First-principles data

Calculations on aluminum-site tin (Sn$_\text{Al}$) (site 2 of 2) in monoclinic Al$_2$Ga$_3$As$_5$ (aluminum gallium arsenide) (Cm, #8) (1 of 6 replaced) with SevenNet-0+D3(BJ) (machine-learned potential) yield a substitution energy of 0.87 eV.

Calculations on orthorhombic CdHg$_3$Br$_8$ (cadmium mercury bromide) (Pmm2, #25) with MACE-MPA-0+D3(BJ) (machine-learned potential) yield a formation energy of -0.80 eV per atom.

With revPBE, we obtain for orthorhombic CoNiAl$_2$ intermetallic (Pmc2$_1$, #26) a density of states within about 0.2 eV of the Fermi level of 0.660 states/eV per atom.

Calculations on cubic dimagnesium plumbide(110) (Fm$\bar{3}$m, #225) (19.6 Å thick) with r2SCAN (remark: doubtful: it includes the strain energy of another functional's geometry) yield a surface energy of 0.60 J/m².

Calculations on orthorhombic Pt$_2$Pd$_4$Si$_3$ (platinum palladium silicide) (Amm2, #38) with LAK yield a density of states within about 0.4 eV of the Fermi level of 0.184 states/eV per atom.

With MACE-MPA-0 (machine-learned potential), we obtain for monoclinic Ni$_3$In$_2$Sb$_2$ (nickel indium antimonide) (Cm, #8) a shear modulus (Hill average) of 40.72 GPa and a Young's modulus (Hill average) of 105.8 GPa.

With optB88-vdW, we obtain for monoclinic Al$_4$PAs$_2$Sb(010) (Cm, #8) (10.2 Å thick) an electron affinity of 4.31 eV.

Calculations on a 2D sheet of PbSb$_2$Te$_4$ with MS2 yield an ionization potential of 5.08 eV.

Calculations on Ga2AlAs3 (Cc) with MS2 yield a hole mass (harmonic mean over directions) of 0.212 m_e.

Calculations on monoclinic dialuminum triselenide(010) (Cc, #9) (6.7 Å thick) with MACE-MPA-0 (machine-learned potential) yield a surface energy of 0.06 J/m².

With SevenNet-l3i5+D3(BJ) (machine-learned potential), we obtain for monoclinic Na$_3$Ag$_2$Cl$_5$ (sodium silver chloride) (C2/m, #12) a shear modulus (Hill average) of 11.98 GPa, a Young's modulus (Hill average) of 32.28 GPa, a Poisson's ratio (Hill average) of 0.348, a longitudinal speed of sound in a polycrystal of 3.794 km/s, a transverse speed of sound in a polycrystal of 1.833 km/s and an elastic Debye temperature of 220.5 K.

Calculations on rhombohedral Ti$_2$CN(11$\bar{2}$0) (R$\bar{3}$m, #166) (4.5 Å thick) with PBEsol yield a work function of 3.88 eV.

With PBE, we obtain for the (110) surface of FeAl (Pm-3m) (8.1 Å film) a density of states within about 0.2 eV of the Fermi level of 0.942 states/eV per atom, a spin polarisation near the Fermi level of -57.25 % and a largest spin moment on one atom of 2.101 μB.

Calculations on tetragonal LaYP$_2$O$_8$ (I$\bar{4}$m2, #119) with mBJ yield a theoretical widest gap near the Fermi level of 5.496 eV and a theoretical gap between filled and empty levels of 5.496 eV.

Calculations on K2NiF4-type Ba$_2$ZrO$_4$(001) (20.2 Å thick) with vdW-DF-cx yield an electron affinity of 0.38 eV.

Calculations on zinc-blende indium monophosphide(110) (F$\bar{4}$3m, #216) (10.5 Å thick) with PBE yield an electron affinity of 4.13 eV. As measured, it has an electron affinity of 4.38 eV (single crystal, (110) face, photoelectric threshold minus gap).

With mBJ, we obtain for monoclinic Mg$_2$HgZn$_3$O$_6$ (magnesium mercury zinc oxide) (C2, #5) (remark: doubtful) a hole mass (harmonic mean over directions) of 1.396 m_e.

With LDA, we obtain for tetragonal SrZrB$_4$C$_4$ (P4/m, #83) a density of states within about 0.4 eV of the Fermi level of 0.116 states/eV per atom.

Calculations on cubic rubidium hexafluorogermanate with PBE yield a mean electronic relative permittivity of 1.947, a long-wavelength refractive index (mean over directions) of 1.395 and a birefringence (extraordinary less ordinary index) of 0.000. Measurements on Rb2GeF6 (phase not stated) find a refractive index of 1.3961 (at 589 nm, middle principal value).

Calculations on orthorhombic MoReS$_2$Te$_2$(110) (Imm2, #44) (10.2 Å thick) with PBE yield an ionization potential of 4.62 eV.

With rSCAN, we obtain for a neutral nitrogen vacancy (V$_\text{N}$) (site 2 of 8) in monoclinic HfSi$_2$N$_4$ (Pm, #6) (28-site supercell) a largest spin moment on one atom of 0.164 μB.

With PBE, we obtain for tin-site antimony (Sb$_\text{Sn}$) in trigonal GeSiCSn (P3m1, #156) (1 of 9 replaced) a density of states within about 0.4 eV of the Fermi level of 0.137 states/eV per atom.

With LDA, we obtain for a 2D sheet of rhombohedral scandium trichloride (R$\bar{3}$, #148) (1 ML) (remark: doubtful) a hole mass (harmonic mean over directions) of 0.736 m_e.

Calculations on hexagonal Na$_6$SbBi(11$\bar{2}$0) (P$\bar{6}$m2, #187) (10.9 Å thick) with PBE+D3 yield an electron affinity of 2.63 eV.